Computed values

bare Rh(111), surface Rh atom (bonded to 9 Rh, and to C of the adsorbate; 0.2 Å above the adsorbate-free surface's top heavy atom) beside intact adsorbed acetylacetone (enol), coverage 1.01 per nm² by RPBE ΔSCF on r²SCAN+rVV10 geometries (remark: its lab check passed, but had no case like this) => core-level Rh 3d5/2 binding energy (from the Fermi level, calibrated to one measured line) 306.84 eV, core-level Rh 3d5/2 binding-energy shift (relative to the substrate's own line) -0.38 eV